First-principles data

Task: estimate the PBEsol ΔSCF on r2SCAN+rVV10 geometries result for a surface Hf atom (bonded to 5 O, and to O of the adsorbate; 2.9 Å below the adsorbate-free surface's top heavy atom) beside intact adsorbed Ti(OMe)4 on amorphous HfO2 with 6.7 OH groups/nm² (adsorption density 0.84 nm⁻²) (remark: its lab check passed, but had no case like this; one small patch, and a learned potential made the glass; a bond of the surface opens; less sure for a transition metal in a compound).
Answer: XPS chemical shift of Hf 4f7/2 from the substrate component 0.26 eV